DFT results

formula & space group & method & ΔH$_f$ [eV per atom] & expt. \\
\hline
UO2 & Fm-3m & vdW-DF3-opt2 & -3.48 & formation enthalpy -1085 kJ/mol (cubic, 298 K) \\